| Compound | System | Method | Remark | Lowest eigenvalue of the elastic dipole tensor in charge state 0 (positive for lattice expansion) [eV] | P_2 (q = 0), elastic dipole tensor eigenvalue with P_1 ≤ P_2 ≤ P_3 (positive for expansion) [eV] | Largest principal value of the elastic dipole tensor in charge state 0 (positive for lattice expansion) [eV] |
|---|---|---|---|---|---|---|
| m-zirconium oxide | substitutional Pb impurity at the Zr site, most stable geometry for each charge state | HSEsol | not checked against measurements | 2.9 | 5.1 | 6.2 |